Computed values

We ran r²SCAN+rVV10 with HSE06 band edges on BP (110)/Cu₂GeSe₃ (010) and found that its band offset VBM(BP) − VBM(Cu₂GeSe₃) is -0.25 eV and its band offset CBM(BP) − CBM(Cu₂GeSe₃) is 1.22 eV. We ran r²SCAN+rVV10 with HSE06 band edges on WS₂ (0001)/AlF₃ (0001) and found that its band offset VBM(WS₂) − VBM(AlF₃) is 8.96 eV and its band offset CBM(WS₂) − CBM(AlF₃) is -0.28 eV.